Relaxed structures from a DFT study of Te on S's site beside a vacancy of S in the same plane in free-standing monolayer 2H-WS2

They can include metastable forms and reference structures, such as a clean host or a free molecule. Learned potentials proposed many of the starting structures, and made any amorphous part.

A slab (S160TeW81), relaxed in r2SCAN+rVV10:
242
Lattice="28.5298 0 0 -14.2649 24.7075 0 0 0 19" pbc="T T F"
S -1.577 4.571 7.658
S 23.788 4.596 7.725
S -3.179 7.299 7.728
S 0.012 7.292 7.737
S 3.156 1.833 7.811
S 6.336 1.831 7.794
S 9.508 1.831 7.792
S 12.679 1.832 7.79
S 15.848 1.832 7.784
S 19.016 1.832 7.774
S 22.185 1.828 7.756
S 25.39 1.83 7.765
S 1.576 4.59 7.762
S 4.755 4.579 7.78
S 7.925 4.578 7.789
S 11.096 4.578 7.791
S 14.266 4.579 7.79
S 17.438 4.58 7.784
S 20.61 4.584 7.769
S 3.173 7.33 7.772
S 6.342 7.325 7.785
S 9.512 7.324 7.792
S 12.682 7.324 7.794
S 15.852 7.324 7.793
S 19.022 7.324 7.787
S 22.19 7.324 7.772
S -4.756 10.057 7.778
S -1.586 10.06 7.764
S 1.585 10.058 7.776
S 4.756 10.071 7.785
S 7.926 10.07 7.792
S 11.097 10.07 7.796
S 14.267 10.069 7.798
S 17.437 10.068 7.797
S 20.607 10.066 7.791
S -6.34 12.806 7.794
S -3.172 12.807 7.785
S -0.001 12.807 7.783
S 3.168 12.808 7.789
S 6.34 12.814 7.794
S 9.511 12.815 7.798
S 12.682 12.814 7.801
S 15.851 12.813 7.802
S 19.021 12.811 7.8
S -7.926 15.555 7.801
S -4.757 15.554 7.795
S -1.587 15.554 7.791
S 1.584 15.554 7.791
S 4.754 15.556 7.794
S 7.925 15.559 7.798
S 11.096 15.56 7.802
S 14.265 15.56 7.804
S 17.435 15.558 7.803
S -9.513 18.305 7.805
S -6.344 18.302 7.8
S -3.173 18.3 7.796
S -0.002 18.3 7.793
S 3.169 18.3 7.793
S 6.341 18.303 7.795
S 9.511 18.304 7.801
S 12.681 18.307 7.807
S 15.848 18.307 7.806
S -4.76 21.048 7.798
S -1.589 21.046 7.793
S 1.583 21.046 7.79
S 4.755 21.046 7.789
S 7.929 21.05 7.794
S -11.103 21.058 7.814
S -7.932 21.051 7.804
S 11.097 21.052 7.805
S 14.264 21.057 7.816
S -12.7 23.811 7.837
S -9.527 23.801 7.814
S -6.347 23.794 7.799
S -3.174 23.793 7.793
S -0.003 23.792 7.788
S 3.167 23.792 7.783
S 6.34 23.79 7.779
S 9.523 23.797 7.791
S 12.688 23.803 7.827
S -0.028 1.841 7.867
W 15.85 0.002 9.347
W 19.021 0.004 9.339
W 22.191 0.008 9.336
W 17.438 2.748 9.343
W 20.61 2.751 9.327
W 23.783 2.763 9.296
W -1.626 2.866 9.313
W -3.107 5.452 9.25
W -0.063 5.456 9.268
W 3.165 5.51 9.332
W 6.336 5.496 9.348
W 19.031 5.491 9.343
W 22.211 5.493 9.323
W -4.743 8.214 9.328
W -1.586 8.199 9.297
W 1.575 8.22 9.33
W 4.752 8.24 9.344
W 20.613 8.232 9.347
W -3.168 10.965 9.337
W -0.003 10.966 9.336
W 3.163 10.974 9.347
W -1.586 13.718 9.348
W 3.169 21.964 9.349
W 6.339 21.966 9.35
W 3.161 0.012 9.386
W 6.336 0.006 9.363
W 9.508 0.003 9.357
W 12.679 0.001 9.352
W 25.358 0.015 9.363
W 28.511 0 9.419
W 7.924 2.75 9.353
W 11.095 2.747 9.353
W 14.266 2.747 9.35
W 1.583 2.789 9.369
W 4.754 2.757 9.353
W 9.509 5.493 9.353
W 12.682 5.492 9.354
W 15.855 5.492 9.351
W 7.924 8.239 9.352
W 11.096 8.238 9.356
W 14.268 8.237 9.358
W 17.44 8.235 9.355
W -6.332 10.97 9.352
W 6.338 10.982 9.353
W 9.51 10.983 9.358
W 12.681 10.982 9.361
W 15.853 10.981 9.362
W 19.025 10.978 9.359
W -7.922 13.722 9.361
W -4.753 13.719 9.354
W 1.582 13.72 9.35
W 4.751 13.724 9.355
W 7.923 13.728 9.359
W 11.095 13.728 9.363
W 14.266 13.728 9.365
W 17.437 13.726 9.364
W -9.509 16.472 9.365
W -6.339 16.469 9.361
W -3.171 16.468 9.356
W -0.002 16.468 9.354
W 3.167 16.469 9.355
W 6.338 16.472 9.358
W 9.508 16.474 9.363
W 12.679 16.474 9.367
W 15.85 16.473 9.367
W -11.097 19.22 9.369
W -7.926 19.219 9.365
W -4.756 19.216 9.36
W -1.586 19.215 9.356
W 1.583 19.216 9.354
W 4.753 19.218 9.355
W 7.923 19.221 9.359
W 11.092 19.22 9.367
W 14.263 19.221 9.372
W -12.685 21.97 9.384
W -9.514 21.968 9.373
W -6.343 21.965 9.363
W -3.172 21.963 9.357
W -0.001 21.963 9.352
W 9.508 21.971 9.36
W 12.673 21.964 9.376
S 6.339 1.842 10.918
S 9.509 1.835 10.916
S 12.682 1.832 10.914
S 15.855 1.832 10.909
S 19.031 1.837 10.898
S 3.18 1.862 10.926
S 22.204 1.852 10.879
S 25.336 1.906 10.878
S 1.534 4.638 10.879
S 4.741 4.592 10.907
S 7.92 4.582 10.913
S 11.095 4.578 10.915
S 14.269 4.576 10.914
S 17.446 4.575 10.908
S 20.632 4.575 10.894
S 23.858 4.578 10.852
S -3.124 7.237 10.854
S -0.049 7.25 10.861
S 3.16 7.327 10.901
S 6.334 7.324 10.91
S 9.508 7.322 10.916
S 12.681 7.321 10.918
S 15.856 7.319 10.917
S 19.031 7.315 10.911
S 22.209 7.308 10.898
S -4.738 10.037 10.902
S -1.585 10.023 10.882
S 1.57 10.044 10.901
S 4.748 10.065 10.911
S 7.922 10.066 10.917
S 11.094 10.066 10.921
S 14.267 10.065 10.923
S 17.441 10.062 10.921
S 20.615 10.057 10.915
S -6.333 12.799 10.918
S -3.166 12.793 10.908
S -0.004 12.793 10.906
S 3.163 12.802 10.913
S 6.336 12.81 10.918
S 9.508 12.812 10.922
S 12.68 12.811 10.925
S 15.852 12.81 10.926
S 19.025 12.807 10.924
S -4.752 15.549 10.919
S -1.585 15.547 10.915
S 1.582 15.55 10.915
S -7.922 15.552 10.925
S 4.751 15.554 10.918
S 7.921 15.557 10.923
S 11.092 15.558 10.926
S 14.265 15.557 10.928
S 17.437 15.556 10.928
S -9.509 18.302 10.929
S -6.339 18.3 10.924
S -3.169 18.298 10.919
S -0.001 18.299 10.917
S 3.168 18.301 10.917
S 6.336 18.304 10.92
S 9.504 18.304 10.925
S 12.676 18.303 10.931
S 15.85 18.302 10.931
S -11.094 21.048 10.937
S -7.924 21.049 10.929
S -4.754 21.048 10.922
S -1.584 21.048 10.917
S 1.585 21.049 10.914
S 11.082 21.049 10.93
S 14.259 21.047 10.94
S 4.754 21.052 10.913
S 7.92 21.055 10.919
S -9.507 23.801 10.935
S -6.34 23.798 10.923
S -3.17 23.795 10.917
S 0.002 23.795 10.913
S 3.174 23.798 10.907
S 6.342 23.804 10.903
S 9.498 23.813 10.916
S 12.644 23.785 10.949
S -12.676 23.793 10.958
Te -0.074 1.971 11.342

A slab (S70TeW36, charge -1, net moment 1 μB), relaxed in rev-vdW-DF2:
107
Lattice="19.0394 0 0 -9.5197 16.4886 0 0 0 19" pbc="T T F"
S -1.572 4.586 7.647
S 12.671 1.82 7.735
S 1.616 4.58 7.722
S 14.273 4.594 7.71
S -3.179 7.301 7.731
S 0.015 7.332 7.705
S 3.187 7.346 7.746
S 3.16 1.829 7.794
S 6.341 1.827 7.77
S 9.508 1.829 7.757
S 15.887 1.831 7.759
S 4.774 4.582 7.757
S 7.938 4.585 7.765
S 11.106 4.588 7.755
S 6.358 7.339 7.768
S 9.526 7.338 7.776
S 12.695 7.336 7.769
S -4.763 10.07 7.779
S -1.593 10.07 7.758
S 1.589 10.083 7.758
S 4.768 10.093 7.773
S 7.942 10.092 7.79
S 11.109 10.086 7.794
S -6.355 12.831 7.806
S -3.186 12.823 7.784
S -0.008 12.822 7.769
S 3.176 12.83 7.777
S 6.352 12.839 7.794
S 9.522 12.841 7.812
S -7.955 15.596 7.831
S -4.78 15.574 7.8
S -1.6 15.567 7.773
S 1.578 15.565 7.763
S 4.77 15.579 7.781
S 7.942 15.593 7.826
S -0.042 1.86 7.881
W -0.005 5.475 9.227
W 9.513 -0.001 9.337
W 12.682 0.003 9.334
W 11.1 2.749 9.323
W 4.764 2.757 9.344
W 7.932 2.75 9.338
W 14.259 2.755 9.294
W 17.351 2.899 9.336
W 15.901 5.404 9.26
W 3.182 5.515 9.314
W 6.351 5.502 9.339
W 9.527 5.497 9.341
W 12.706 5.492 9.326
W -4.745 8.221 9.335
W -1.578 8.204 9.299
W 1.583 8.239 9.314
W 4.764 8.254 9.336
W -3.171 10.98 9.348
W -0.004 10.983 9.335
W 3.168 10.993 9.345
W -1.591 13.735 9.35
W 1.579 13.738 9.344
W 3.17 0.011 9.389
W 6.343 0.002 9.355
W 15.855 0.02 9.371
W 19.023 0.006 9.426
W 1.603 2.803 9.365
W 7.939 8.25 9.353
W 11.114 8.243 9.355
W -6.338 10.986 9.37
W 6.346 11 9.361
W 9.523 10.998 9.374
W -4.76 13.74 9.372
W 4.754 13.75 9.36
W 7.926 13.749 9.382
W -7.933 13.75 9.391
S 6.35 1.842 10.92
S 9.521 1.836 10.907
S 12.687 1.845 10.892
S 3.189 1.866 10.936
S 15.809 1.913 10.91
S 4.754 4.598 10.909
S 7.937 4.583 10.913
S 11.123 4.576 10.905
S 14.34 4.56 10.882
S 1.552 4.654 10.884
S -3.125 7.218 10.863
S -0.026 7.249 10.86
S 3.167 7.337 10.897
S 6.344 7.331 10.917
S 9.526 7.323 10.925
S 12.714 7.311 10.915
S -4.739 10.045 10.927
S -1.582 10.029 10.897
S 1.574 10.056 10.908
S 4.752 10.076 10.923
S 7.93 10.075 10.937
S 11.115 10.067 10.941
S -3.165 12.809 10.931
S -0.004 12.811 10.918
S 3.161 12.823 10.924
S 6.331 12.827 10.943
S -4.75 15.576 10.946
S -1.584 15.572 10.921
S 1.579 15.576 10.913
S 4.738 15.591 10.931
S -6.338 12.817 10.951
S 9.515 12.826 10.957
S -7.925 15.579 10.978
S 7.896 15.574 10.967
Te -0.086 1.995 11.353

A slab (S160TeW81, charge -1, net moment 1 μB), relaxed in r2SCAN+rVV10:
242
Lattice="28.5298 0 0 -14.2649 24.7075 0 0 0 19" pbc="T T F"
S -1.568 4.58 7.657
S 1.619 4.568 7.734
S 23.767 4.587 7.719
S -3.174 7.293 7.74
S 0.013 7.328 7.712
S 3.162 1.824 7.82
S 6.343 1.823 7.806
S 9.511 1.825 7.805
S 12.676 1.827 7.8
S 15.841 1.828 7.791
S 19.004 1.826 7.776
S 22.166 1.816 7.751
S 25.381 1.826 7.774
S 4.773 4.572 7.776
S 7.934 4.574 7.793
S 11.099 4.576 7.799
S 14.265 4.578 7.798
S 17.432 4.579 7.79
S 20.6 4.581 7.771
S 3.184 7.335 7.757
S 6.352 7.326 7.782
S 9.519 7.325 7.797
S 12.686 7.326 7.805
S 15.853 7.327 7.805
S 19.021 7.326 7.797
S 22.19 7.324 7.782
S -4.754 10.055 7.792
S -1.588 10.059 7.772
S 1.587 10.072 7.77
S 4.761 10.079 7.782
S 7.933 10.075 7.797
S 11.103 10.074 7.809
S 14.271 10.074 7.816
S 17.44 10.072 7.816
S 20.608 10.068 7.81
S -6.34 12.806 7.819
S -3.174 12.807 7.803
S -0.004 12.812 7.792
S 3.169 12.817 7.794
S 6.344 12.821 7.801
S 9.516 12.821 7.813
S 12.687 12.821 7.823
S 15.855 12.819 7.829
S 19.023 12.815 7.828
S -7.927 15.557 7.834
S -4.76 15.554 7.823
S -1.591 15.555 7.81
S 1.581 15.557 7.804
S 4.755 15.56 7.806
S 7.929 15.564 7.814
S 11.101 15.566 7.826
S 14.269 15.567 7.836
S 17.436 15.563 7.839
S -9.515 18.308 7.843
S -6.347 18.302 7.833
S -3.178 18.299 7.82
S -0.007 18.299 7.81
S 3.166 18.3 7.806
S 6.341 18.304 7.811
S 9.515 18.308 7.823
S 12.685 18.313 7.838
S 15.849 18.313 7.846
S -7.935 21.049 7.838
S -4.764 21.044 7.824
S -1.594 21.042 7.812
S 1.577 21.042 7.803
S 4.75 21.042 7.8
S 7.928 21.049 7.81
S 11.1 21.056 7.83
S -9.525 23.796 7.84
S -6.347 23.788 7.822
S -3.177 23.787 7.811
S -0.009 23.787 7.801
S 3.159 23.786 7.79
S 6.332 23.783 7.785
S 9.521 23.795 7.804
S -0.039 1.855 7.902
S -11.105 21.06 7.851
S 14.266 21.062 7.85
S -12.701 23.816 7.863
S 12.688 23.809 7.851
W -0.001 5.472 9.221
W 19.012 -0.001 9.344
W 22.179 0.004 9.341
W 17.431 2.745 9.347
W 20.598 2.745 9.327
W 23.755 2.752 9.294
W 26.843 2.899 9.334
W 25.394 5.395 9.254
W 3.179 5.509 9.315
W 6.345 5.496 9.346
W 19.025 5.487 9.349
W 22.203 5.484 9.326
W -4.739 8.207 9.334
W -1.577 8.194 9.298
W 1.582 8.227 9.311
W 4.759 8.243 9.334
W -0.002 10.968 9.339
W 3.166 10.978 9.345
W 3.165 0.015 9.408
W 6.339 0.005 9.384
W 9.509 0.001 9.375
W 12.677 -0.001 9.366
W 15.845 -0.001 9.356
W 25.349 0.021 9.378
W 28.509 0.007 9.44
W 7.928 2.748 9.363
W 11.096 2.746 9.364
W 14.264 2.745 9.359
W 1.602 2.799 9.373
W 4.761 2.756 9.358
W 9.513 5.493 9.359
W 12.683 5.492 9.363
W 15.853 5.49 9.36
W 7.928 8.24 9.354
W 11.099 8.239 9.366
W 14.269 8.237 9.371
W 17.441 8.234 9.369
W 20.614 8.228 9.359
W -6.327 10.966 9.371
W -3.165 10.962 9.35
W 6.341 10.985 9.356
W 9.512 10.985 9.368
W 12.684 10.984 9.378
W 15.855 10.982 9.383
W 19.027 10.977 9.381
W -7.919 13.721 9.39
W -4.751 13.717 9.378
W -1.585 13.717 9.364
W 1.581 13.721 9.359
W 4.752 13.726 9.363
W 7.925 13.73 9.372
W 11.096 13.731 9.383
W 14.268 13.731 9.392
W 17.439 13.727 9.395
W -9.508 16.473 9.402
W -6.339 16.468 9.393
W -3.171 16.466 9.38
W -0.003 16.467 9.371
W 3.166 16.47 9.368
W 6.337 16.474 9.373
W 9.509 16.477 9.383
W 12.68 16.479 9.396
W 15.851 16.477 9.403
W -11.097 19.225 9.41
W -7.926 19.219 9.401
W -4.757 19.215 9.389
W -1.588 19.214 9.377
W 1.581 19.214 9.369
W 4.75 19.217 9.368
W 7.921 19.222 9.377
W 11.091 19.225 9.393
W 14.263 19.227 9.408
W -12.685 21.979 9.417
W -9.513 21.97 9.406
W -6.342 21.964 9.391
W -3.173 21.961 9.378
W -0.004 21.96 9.368
W 3.164 21.961 9.36
W 6.333 21.964 9.361
W 9.503 21.974 9.377
W 12.67 21.973 9.404
S -3.12 7.205 10.849
S -0.026 7.241 10.845
S 6.342 1.848 10.93
S 9.511 1.837 10.929
S 12.682 1.832 10.925
S 15.852 1.831 10.916
S 19.022 1.833 10.901
S 22.185 1.846 10.882
S 3.184 1.871 10.938
S 25.304 1.917 10.899
S 4.746 4.598 10.903
S 7.923 4.584 10.918
S 11.096 4.578 10.924
S 14.269 4.574 10.923
S 17.443 4.571 10.914
S 20.625 4.569 10.896
S 23.837 4.555 10.868
S 1.551 4.652 10.871
S 3.164 7.329 10.883
S 6.335 7.326 10.907
S 9.508 7.323 10.921
S 12.681 7.32 10.928
S 15.856 7.315 10.929
S 19.032 7.309 10.921
S 22.214 7.299 10.904
S -4.731 10.025 10.916
S -1.578 10.013 10.886
S 1.575 10.04 10.896
S 20.62 10.049 10.933
S 4.75 10.063 10.907
S 7.921 10.066 10.921
S 11.093 10.065 10.933
S 14.267 10.063 10.939
S 17.443 10.057 10.94
S -6.327 12.791 10.941
S -3.16 12.785 10.926
S 0 12.788 10.916
S 3.164 12.799 10.918
S 6.335 12.809 10.926
S 9.506 12.811 10.936
S 12.678 12.811 10.946
S -4.748 15.544 10.946
S -1.582 15.543 10.934
S 1.583 15.547 10.928
S 4.75 15.553 10.93
S 7.919 15.557 10.938
S 11.089 15.559 10.949
S -3.167 18.297 10.944
S 0 18.297 10.934
S 3.166 18.3 10.931
S 6.333 18.305 10.935
S 9.5 18.307 10.946
S -4.752 21.049 10.948
S -1.583 21.047 10.937
S 1.584 21.048 10.928
S 4.749 21.052 10.925
S 7.913 21.058 10.934
S -6.337 23.801 10.946
S -3.168 23.796 10.935
S 0.001 23.794 10.926
S 3.169 23.796 10.916
S 6.332 23.803 10.91
S 9.488 23.818 10.929
S 15.853 12.808 10.952
S 19.028 12.802 10.951
S -7.918 15.549 10.957
S 14.263 15.558 10.959
S 17.438 15.555 10.962
S -9.508 18.303 10.966
S -6.335 18.299 10.956
S 12.671 18.308 10.961
S 15.848 18.307 10.969
S -11.095 21.057 10.973
S -7.921 21.053 10.962
S 11.075 21.057 10.954
S 14.254 21.059 10.972
S -12.678 23.81 10.985
S -9.505 23.809 10.962
S 12.639 23.801 10.969
Te -0.091 2.003 11.343
